First-principles data

compound, symmetry, system, functional, remark, result
TiTaNbMo6, P312, -, LDA, -, calculated energy gap 0.00 eV
V3Sn5Ge, No. 5, -, BLYP, doubtful: it includes the strain energy of another functional's geometry, ΔH_f 0.43 eV atom⁻¹
Hf3Nb3Sn2, No. 148, -, r²SCAN, -, ΔH_f -0.24 eV atom⁻¹
CuTiGe, No. 139, "(100) slab, thickness t = 10.8 Å", SevenNet-0 (machine-learned potential), -, γ_surf 1.59 J/m²
CaAs2, No. 11, "(010) slab, thickness t = 5.7 Å", WC, -, electron work function 3.74 eV
BaBiBO4, C2/m, "(110) surface, 9.5 Å film", r²SCAN, -, γ_surf 0.74 J/m²
Fe3Pt2Ni5, No. 10, -, GGA-PBEsol, -, average distance from Pt to its 12 nearest neighbors 2.593 Å
ScPtAl, No. 62, "(001) slab, thickness t = 15.0 Å", r²SCAN, -, calculated energy gap 0.00 eV
BaCaZn, No. 129, -, r²SCAN, -, ΔH_f -0.14 eV atom⁻¹
LaAg3Al, No. 107, "(100) slab, thickness t = 6.4 Å", LDA, -, electron work function 3.77 eV
In2Ga2AlAs5, No. 119, "lead incorporated on the indium sublattice, 1 out of 6", LDA, doubtful: it includes the strain energy of another functional's geometry, ΔE_sub 1.40 eV
AgGeSiP3, No. 8, "(010) slab, thickness t = 7.5 Å", MS-B86bl, -, EA 4.88 eV
TiIr2Al8, No. 71, "silver incorporated on the iridium sublattice, 1 out of 6", r²SCAN, -, ΔE_sub 2.66 eV
BaVO3, R-3m, -, HSE, -, largest atomic spin magnetic moment 1.110 Bohr magnetons
Mn12Si3Ge, No. 221, -, r²SCAN, doubtful, calculated energy gap 0.00 eV
MgZn3SeTe3, R3m, "As substituting for Se, 1 in 4", r²SCAN, doubtful, total magnetic moment per cell 0.481 Bohr magnetons; largest atomic spin magnetic moment 0.077 Bohr magnetons
MgTi2Nb, P4/mmm, -, r2SCAN+SOC, -, ΔH_f 0.09 eV atom⁻¹
laurionite-type BaHOCl, -, "(010) slab, thickness t = 4.8 Å", GGA-PBEsol, -, γ_surf 0.20 J/m²
BaCuSi, No. 198, "(001) slab, thickness t = 13.1 Å", r²SCAN, -, mean distance to the closest neighbouring atom 2.573 Å; height difference between the highest and lowest nuclei in the film 12.04 Å; minimum atomic pair distance r_min 2.242 Å
Pt3AgCu8, No. 12, "(001) slab, thickness t = 12.8 Å", r²SCAN, -, mean distance to the closest neighbouring atom 2.560 Å
Ti7Co3, No. 186, "neutral missing titanium atom (site 2 of 3), 40-atom cell, Ti-rich growth conditions", HSE, doubtful: it includes the strain energy of another functional's geometry, formation enthalpy 2.35 eV
B20 RuSi, -, "rhodium incorporated on the ruthenium sublattice, 1 out of 16", r2SCAN+D3(BJ), -, ΔE_sub -0.02 eV
CuF3, -, "bromine incorporated on the fluorine sublattice in a sheet, 1 out of 24", GGA-PBEsol, doubtful, EA 8.51 eV
Sc3Ir2NiSn3, No. 189, -, WC, doubtful: it includes the strain energy of another functional's geometry, ΔH_f -0.83 eV atom⁻¹
Ta2WMo2, No. 42, -, LDA, -, electronic DOS in a window of about ±0.2 eV centered on the Fermi energy 0.559 states/eV per atom
Zr2CoNiSb2, No. 43, "platinum incorporated on the cobalt sublattice, 1 out of 4", r²SCAN, -, unit cell dimension a 8.679 Å; lattice parameter b 8.674 Å; lattice constant c 12.27 Å; average of the 8 shortest interatomic distances from the doping site 2.743 Å; volume change per atom 2.291 %
Pd2Ag7, No. 162, "(10-10) slab, thickness t = 4.3 Å", LDA, doubtful, electronic DOS in a window of about ±0.2 eV centered on the Fermi energy 0.290 states/eV per atom
MgYNi2Si2, No. 164, "(10-10) slab, thickness t = 10.5 Å", r²SCAN, -, electron work function 4.72 eV
Sr4RhAg, -, "(010)-oriented slab, approximately 14 Å thick, indexed in the ordered unit cell, with Ca on the outermost Sr sites", GGA-PBEsol, -, electron work function 2.83 eV
TiRuO4, No. 14, "(001) slab, thickness t = 9.7 Å", TM, -, electronic DOS in a window of about ±0.2 eV centered on the Fermi energy 0.379 states/eV per atom
Zr6AlN, No. 148, "(11-20) slab, thickness t = 4.2 Å", r²SCAN, -, electronic DOS in a window of about ±0.2 eV centered on the Fermi energy 1.130 states/eV per atom
Sn2Ge7C3, No. 8, "neutral missing germanium atom (site 2 of 7), cell size N_atoms = 48", GGA-PBEsol, doubtful: it relaxed to a cell whose proportions differ from the given one's by over 8%, electronic DOS in a window of about ±0.4 eV centered on the Fermi energy 0.159 states/eV per atom